Calculated properties

Mg19Sb13 (P2/m) was studied in r²SCAN+rVV10, where its net magnetic moment equals 0.00 μB per atom.
V2Ga (P4/nmm) was studied in r2SCAN, where its net magnetic moment equals 0.35 μB per atom.
tetragonal CdCa4O5 (I4/m, no. 87) was studied in HSEsol, where its net magnetic moment equals 0.00 μB per atom.
Nb4VGe3 (I4/mcm) was studied in r2SCAN, where its net magnetic moment equals 0.00 μB per atom.
Within r²SCAN+rVV10, tetragonal Al2Li4SbTe2I3 (P-4m2, no. 115) is found to have a net magnetic moment of 0.00 μB per atom.
Within r2SCAN, La3Ti4O12 (Im-3) is found to have a net magnetic moment of 0.00 μB per atom.
monoclinic Ti6Rb2O13 (C2/m, no. 12) was studied in r2SCAN, where its net magnetic moment equals 0.00 μB per atom.
hexagonal MoScGe (P-62m, no. 189) was studied in r2SCAN (remark: the magnetic order is undecided), where its net magnetic moment equals 0.26 μB per atom.
Within r²SCAN+rVV10, trigonal Mg5O5HF (P-3m1, no. 164) is found to have a net magnetic moment of 0.00 μB per atom.
Within r2SCAN, monoclinic TcTa4Y10LaO28 (P2, no. 3) is found to have a net magnetic moment of 0.00 μB per atom.
Cu57S8 (P4mm) was studied in r²SCAN+rVV10, where its net magnetic moment equals 0.00 μB per atom.
Within PBEsol, LaZr4Ru3Sn (P4/nmm) (remark: the magnetic order is undecided) is found to have a net magnetic moment of 0.05 μB per atom.